Nb2VRu5 (space group Pbam) was studied in r2SCAN meta-GGA, where its mean Bader charge (Nb) equals 1.32 e, its mean Bader charge (V) equals 1.15 e and its mean Bader charge (Ru) equals -0.76 e. Within r2SCAN meta-GGA, Cu4GdTl (space group F-43m, cubic) is found to have a mean Bader charge (Gd) of 1.51 e, a mean Bader charge (Cu) of -0.27 e and a mean Bader charge (Tl) of -0.43 e.